When As incorporated on the Mn sublattice (As_Mn) in β-NiMn (sublattice concentration 1/16) is calculated with DFT-PBEsol, the density of states within about 0.4 eV of the Fermi level is 0.847 states/eV per atom, the spin polarisation near the Fermi level is -39.14 %, the net spin moment of the cell is 63.75 μB and the largest spin moment on one atom is 3.447 μB.

When a neutral Ge-on-Sn antisite defect (Ge_Sn) (site 3 of 6) in ordered Sn0.375Ge0.4375Si0.1875 (space group #6) (relative to the pure elements, supercell of 32 atoms) is calculated with MS1 (remark: doubtful: it includes the strain energy of another functional's geometry), the formation energy is -0.31 eV.

When Zn substituting for Al in In3GaAl2N6 (space group C2) (1 in 8) is calculated with DFT-HSE06 (remark: doubtful: it includes the strain energy of another functional's geometry), the substitution energy is 4.99 eV.

We ran DSH on Ba incorporated on the Sr sublattice (Ba_Sr) in Na2SrO2 (space group #164) (sublattice concentration 1/6) and found that its calculated widest gap near the Fermi level is 6.037 eV and its calculated gap between filled and empty levels is 6.037 eV.